Task: estimate the hybrid DFT (HSE06) result for a nearest-neighbor $\mathrm{P_{N}}$–$\mathrm{Mn_{Ga}}$ pair in GaN (charge +2, spin 1, about C3v symmetry, nucleus: Ga with 4 N at 1.92 to 2.04 Å, 3.25 Å from the atom with the most spin, mean of 6 alike) (remark: the isotropic part lacks core polarization).
Answer: isotropic ⁶⁹Ga hyperfine coupling a 27.4 MHz and axial ⁶⁹Ga hyperfine coupling b (A∥ = a + 2b) 1.07 MHz